Computed values

At the HSE06 level, Li2SrCaF6 in R32 shows a net spin moment of 0.00 μ_B/atom. At the HSE06 level, Cs2LaIO6 in Fm-3m shows a theoretical minimum direct band gap of 4.03 eV. According to r2SCAN+rVV10, Na3Ni10O20 in P2/m has an incompressibility of 75 GPa. At the r²SCAN level, MgNiSi in P4/nmm shows a formation energy from the elements of -0.39 eV per atom. At the r²SCAN level, CaCoOS in P63mc shows an average volume per atom of 16.6 Å³/atom. At the DD-RSH-CAM with spin-orbit coupling level, Sr3Lu4O9 in C2/m shows a theoretical electronic band gap of 6.07 eV. At the r2SCAN+D4 level, NH4HPI3 in P-1 shows an average volume per atom of 21.5 Å³/atom. At the PBE level, TlAlTe2 in I4/mcm shows a net spin moment of 0.00 μ_B/atom. According to r²SCAN, KCoFeS2 in I-4m2 has a largest site-resolved magnetic moment of 3.24 μ_B, a magnetization of 0.75 T, an absolute value of the spin polarization at E_F of 100 % and an energy gain of the FM state over the most stable alternative spin configuration of 0.0 meV per magnetic atom. According to PBEsol, harmonic, SrTa2O6 in P4/mmm has a minimum PBEsol ω_opt at Γ (< 0 if imaginary) of 64 cm-1, a highest Γ-point phonon frequency without LO-TO splitting (PBEsol) of 894 cm-1, a min ω_ph(q) over cell-doubling q (PBEsol, < 0 if imaginary) of -20 cm-1, a PBEsol minimum phonon frequency ω_min (negative if imaginary, otherwise set to 0) of -20 cm-1 and an ω_max (PBEsol phonons) of 978 cm-1. According to r²SCAN, VW2CP in Cmcm has a formation energy from the elements of -0.30 eV per atom. At the r2SCAN+rVV10 level, Ba2TeCl3 in I4/mmm shows a net spin moment of 0.00 μ_B/atom.